DFT results

trigonal Li2TeF6 [P-31c] | HSE | theoretical energy gap 4.89 eV
rhombohedral Bi3SbTe6 [R-3m], R-3m ordering, 0% unlike pairs | HSE | theoretical energy gap 0.68 eV